Calculated properties

Calculations on Sn5C7Si4 (space group P3m1) with PET-OMAD-S (machine-learned potential) yield a min. optical phonon freq. at Γ (imag. as negative) of -39.30 cm^-1.
Calculations on Fe₃Co₂Mn intermetallic (space group No. 65) with MACE-MPA-0 (machine-learned potential) yield a bulk modulus B0 of 164 GPa.